First-principles data

CaSiO3 (monocalcium silicate) (P21/m, monoclinic) / r2SCAN / density 3.10 g/cm³ / energy above competing phases 114 meV/atom / cohesive energy 6.22 eV/atom; vs observed: CaSiO3 (wollastonite, triclinic, P-1): density = 2.8 g/cm³ (specific gravity)
Ni5SnO10B2 (P21/c, monoclinic) / r2SCAN+U / density 5.63 g/cm³ / energy above competing phases 48 meV/atom
Fe9C (P63mc, hexagonal) / r2SCAN / density 7.50 g/cm³ / energy above competing phases 163 meV/atom / cohesive energy 4.80 eV/atom / states at Fermi level 0.78 per eV per atom
ZnHg2O2 (C2, monoclinic) / r2SCAN / density 9.93 g/cm³ / energy above competing phases 52 meV/atom / cohesive energy 2.38 eV/atom
NbLa3S5 (P63/mcm, hexagonal) / r2SCAN+rVV10 / density 5.57 g/cm³ / energy above competing phases 126 meV/atom / cohesive energy 6.00 eV/atom / states at Fermi level 0.65 per eV per atom
orthorhombic MgSiN2 (Pna21) / r2SCAN / density 3.15 g/cm³ / energy above competing phases -215 meV/atom / cohesive energy 5.36 eV/atom; vs observed: density = 3140 kg/m³, or 3.14 g/cm³ (ceramic, 300 K)
La2SiOSe4 (P21, monoclinic), treated as non-magnetic / r2SCAN+rVV10 / density 5.15 g/cm³ / cohesive energy 5.39 eV/atom
Cd6MgNa (P-6m2, hexagonal) / r2SCAN / density 6.96 g/cm³ / energy above competing phases 26 meV/atom / cohesive energy 1.23 eV/atom / states at Fermi level 0.29 per eV per atom
Ir5CaSi3 (P21/m, monoclinic) / r2SCAN / density 13.25 g/cm³ / energy above competing phases 17 meV/atom / cohesive energy 6.55 eV/atom / states at Fermi level 0.34 per eV per atom
beta′-diarsenic tritelluride / r2SCAN+D4 / density 6.11 g/cm³ / energy above competing phases 17 meV/atom; vs observed: As2Te3 (C2/m): density = 6 g/cm³ (300 K)
Al2SeF4 (Cmcm, orthorhombic) / r2SCAN+rVV10 / density 3.17 g/cm³ / energy above competing phases 92 meV/atom / cohesive energy 5.09 eV/atom
FeI2 (iron diiodide) (C2/m, monoclinic) / r2SCAN+U+rVV10 / density 5.30 g/cm³ / energy above competing phases -197 meV/atom; vs observed: FeI2 (hexagonal, P-3m1): density = 5315 kg/m³, or 5.315 g/cm³ (298 K)
Zr2SrO5 (Cmmm, orthorhombic) / r2SCAN / density 5.17 g/cm³ / cohesive energy 6.96 eV/atom
Sn4Pb2SrBa2 (C2/m, monoclinic) / r2SCAN+rVV10 / density 6.60 g/cm³ / energy above competing phases 20 meV/atom / cohesive energy 3.59 eV/atom / states at Fermi level 0.04 per eV per atom
Sc3Se5 (C2, monoclinic) / r2SCAN+rVV10 / density 4.61 g/cm³ / energy above competing phases 54 meV/atom / cohesive energy 5.07 eV/atom
Zr8N9 (Cmcm, orthorhombic) / r2SCAN / density 6.87 g/cm³ / cohesive energy 7.10 eV/atom / states at Fermi level 0.202 per eV per atom
Be4HgSe5 (C2, monoclinic) / r2SCAN+rVV10 / density 5.52 g/cm³ / energy above competing phases 41 meV/atom / cohesive energy 3.74 eV/atom
RhAuGe2S6 (Pc, monoclinic) / r2SCAN+rVV10 / density 5.07 g/cm³ / energy above competing phases 45 meV/atom / cohesive energy 4.01 eV/atom
IrSbTe4 (P1) / r2SCAN+rVV10 / density 8.06 g/cm³ / energy above competing phases 54 meV/atom / cohesive energy 3.59 eV/atom / states at Fermi level 0.11 per eV per atom
Ni3NbP3 (Pnma, orthorhombic) / r2SCAN+rVV10 / density 6.63 g/cm³ / energy above competing phases 95 meV/atom / cohesive energy 5.20 eV/atom / states at Fermi level 0.34 per eV per atom
ZrNiMgO5 (Cc, monoclinic), treated as non-magnetic / r2SCAN+U / density 5.08 g/cm³
Mo5Ge3 (I4/mcm, tetragonal), treated as non-magnetic / r2SCAN / density 9.64 g/cm³ / cohesive energy 5.08 eV/atom / states at Fermi level 0.531 per eV per atom
SrMnC2O6 (P21, monoclinic) / r2SCAN+U / density 3.70 g/cm³ / energy above competing phases 18 meV/atom
AuGeSe3 (P-1) / r2SCAN+rVV10 / density 5.95 g/cm³ / energy above competing phases 25 meV/atom / cohesive energy 3.39 eV/atom